yttrium manganese gallium sulfide Y3MnGaS7 in P63, (11-20) facet, Y-terminated, with YS2 beneath
functional: r2SCAN meta-GGA
ESS − EV (filled surface states): 0.12 eV
azimuthally averaged tensile surface stress: 0.2 N/m